Formula; Symmetry; Functional; Result
Rb2LiBrF6; Pmmn; r2SCAN; r2SCAN-calculated gap in the absence of spin-orbit effects 3.55 eV
Hf₃TaNi₂; Fmm2, No. 42; r2SCAN; formation enthalpy -0.29 eV per atom
ZrPd₁₄In; P4/mmm, No. 123; r2SCAN; "smallest palladium–palladium separation d_min 2.78 angstrom; shortest Zr–Pd bond length 2.78 angstrom; shortest Pd–In bond length 2.80 angstrom"
ordered BeGeAs₁.₅P₀.₅; C2, No. 5; r2SCAN; "G 61.3 GPa; Young's modulus 147 GPa; Poisson ratio (ν) 0.20; ρ 4.54 g/cm³; bulk modulus under hydrostatic loading 80.3 GPa; Ranganathan–Ostoja-Starzewski anisotropy index 0.28"